{"formula": "rhombohedral Sc4RuCu2Ga", "sg": "R-3m", "case": "Sn replacing Ga, 1 in 4", "xc": "WC", "electronic density of states near the Fermi level (within about 0.4 eV) [states/eV per atom]": 0.624}
{"formula": "orthorhombic MgPtPd4", "sg": "Cmmm", "xc": "HISS", "calculated E_gap [eV]": 0.0}
{"formula": "monoclinic ZnC4H2O4", "sg": "C2/c", "case": "P replacing C (next to 1 H), 12.5% P", "xc": "BLYP+U", "total magnetization of the cell [Bohr magnetons]": 1, "largest local magnetic moment (spin contribution) [Bohr magnetons]": 0.298}
{"formula": "MnAl5", "sg": "P21/m", "case": "Pb substituting for Al (site 4 of 4), 1 in 30", "xc": "DFT-LDA", "electronic density of states near the Fermi level (within about 0.4 eV) [states/eV per atom]": 0.522}
{"formula": "rhombohedral PtPd3In4", "sg": "R3", "case": "neutral Pt vacancy, 32-atom cell", "xc": "r²SCAN", "mean outward relaxation of the nearest neighbours around the defect [Å]": -0.051, "max. displacement of host atoms [Å]": 0.092}
{"formula": "CaPdBi", "case": "(100) film, about 11 Å thick (on the ordered crystal's own axes), with Sb for the outermost Bi", "xc": "HSE", "workfunction [eV]": 4.0}
{"formula": "tetragonal SrYSe2F", "sg": "P4/nmm", "xc": "r²SCAN+D3(BJ)-ATM", "calculated Eg (direct) [eV]": 0.353}
{"formula": "(11-20)-oriented hexagonal Sc4GaC2Sb surface", "sg": "P-6m2", "case": "5.0 Å film", "xc": "HSE", "remark": "doubtful: it includes the strain energy of another functional's geometry", "surface energy γ [J/m^2]": 1.6}
{"formula": "(010)-oriented orthorhombic NiBi3 surface", "sg": "Pnma", "case": "4.1 Å film", "xc": "DFT-LDA", "workfunction [eV]": 4.1}
{"formula": "NaPt3O4", "sg": "Pm-3n", "case": "Pd substituting for Pt, 1 in 12", "xc": "r²SCAN", "lattice parameter a [Å]": 5.698, "doped-site bond distance d_avg, averaged over the 4 nearest neighbours [Å]": 2.022, "relative variation of the volume per atom [%]": -0.109}
{"formula": "orthorhombic MnCr2WO8", "sg": "Cmmm", "xc": "HLE17", "electronic density of states near the Fermi level (within about 0.4 eV) [states/eV per atom]": 0.269, "DOS spin polarization near EF [%]": 99.87, "largest local magnetic moment (spin contribution) [Bohr magnetons]": 3.384}
{"formula": "Au2Ga2Sb", "sg": "P63/mmc", "case": "neutral Sb vacancy, 30-atom cell, from the pure elements", "xc": "GGA-PBEsol", "defect formation enthalpy ΔHf [eV]": 0.9}
{"formula": "(001)-oriented orthorhombic HgSe surface", "sg": "Pmmn", "case": "12.8 Å film", "xc": "GGA-PBEsol", "mean NN distance [Å]": 2.585, "film thickness t from the outermost nuclear positions [Å]": 9.304, "smallest interatomic separation [Å]": 2.452}
{"formula": "RuIr4", "sg": "I4/m", "xc": "GGA-PBEsol", "electronic density of states near the Fermi level (within about 0.2 eV) [states/eV per atom]": 0.877}
{"formula": "Ga2Al10AsP7Sb4", "sg": "Cm", "xc": "GGA-PBEsol", "heat of formation [eV per atom]": -0.3}
{"formula": "(110)-oriented tetragonal Pt5Cu4 surface", "sg": "I4/mmm", "case": "11.4 Å film", "xc": "HSE", "workfunction [eV]": 5.4}